## ZrMo₂S₆ (Cm), sheet, 1 ML
GGA-PBE results
average DOS within approximately ±0.2 eV of the Fermi level: 0.563 states/eV per atom

## fluorite-type Al2Cu (Fm-3m), (111) surface, 13.2 Å film
GGA-PBEsol results
average DOS within approximately ±0.2 eV of the Fermi level: 0.406 states/eV per atom

## TiIrSi2 (P21/m), (010) surface, 8.0 Å film
GGA-PBE results
average DOS within approximately ±0.2 eV of the Fermi level: 0.621 states/eV per atom

## AuInSn (I4mm), (110) surface, 4.7 Å film
GGA-PBE results
average DOS within approximately ±0.2 eV of the Fermi level: 0.506 states/eV per atom

## CoPtGeSi (P2₁)
GGA-PBE results
average DOS within approximately ±0.2 eV of the Fermi level: 0.530 states/eV per atom

## indium monobismuthide (InBi) (P4/nmm), (100) facet, film 4.9 angstroms in thickness
GGA-PBE results
remark: doubtful
average DOS within approximately ±0.2 eV of the Fermi level: 0.228 states/eV per atom

## MoSiC₂ (P6₃mc), (10-10) facet, film 5.4 angstroms in thickness
GGA-PBEsol results
remark: doubtful
average DOS within approximately ±0.2 eV of the Fermi level: 0.213 states/eV per atom

## ordered Ge₀.₅Si₂.₅C (R3m), (11-20) facet, film 8.2 angstroms in thickness
PBE+D3(BJ) results
average DOS within approximately ±0.2 eV of the Fermi level: 0.153 states/eV per atom

## alpha-zirconium (P6₃/mmc), (10-11) facet, film 12.1 angstroms in thickness
GGA-PBEsol results
average DOS within approximately ±0.2 eV of the Fermi level: 1.405 states/eV per atom

## cobalt tetraboride (CoB₄) (Pnnm)
revPBE results
average DOS within approximately ±0.2 eV of the Fermi level: 0.434 states/eV per atom

## TaAl (P-6m2), (11-20) facet, film 5.9 angstroms in thickness
WC results
average DOS within approximately ±0.2 eV of the Fermi level: 0.722 states/eV per atom

## ordered NbW₀.₅Mo₀.₅ (Cmmm), (010) facet, film 4.5 angstroms in thickness
GGA-PBEsol results
average DOS within approximately ±0.2 eV of the Fermi level: 1.077 states/eV per atom

## Co₃Ru (P6₃/mmc), (0001) facet, film 8.0 angstroms in thickness
GGA-PBEsol results
remark: doubtful
average DOS within approximately ±0.2 eV of the Fermi level: 1.700 states/eV per atom

## Pt₃S₂Se₄ (C2/m), (010) facet, film 7.4 angstroms in thickness
GGA-PBE results
average DOS within approximately ±0.2 eV of the Fermi level: 0.404 states/eV per atom

## zinc-blende FeN (F-43m), (110) surface, 4.4 Å film
r2SCAN meta-GGA results
remark: doubtful
average DOS within approximately ±0.2 eV of the Fermi level: 0.694 states/eV per atom

## nickel monosilicide (NiSi), (010) film, ca. 10 Å thick, outermost nickel exchanged for cobalt
AM05 results
average DOS within approximately ±0.2 eV of the Fermi level: 0.425 states/eV per atom
spin polarisation of the electronic states near the Fermi level: -8.74 %
largest local magnetic moment (spin contribution): 0.076 μB